rev-vdW-DF2 gives the band of the Si-O stretch of O bonded to Hf and Si (mixed with the Hf-O stretch of O bonded to Hf and Si; one mode per cell) at the reacting site after the step O-HfBr3* + H2O → O-HfBr2(OH)* + HBr (earlier: HfBr4 binds at O-H and loses Br as HBr) on α-cristobalite SiO2(101) with 4.9 single silanols per nm² (1.6 nm² cell) (remark: the product may have lower forms) a mean length of the bonds involved in the stretch of 1.622 angstrom.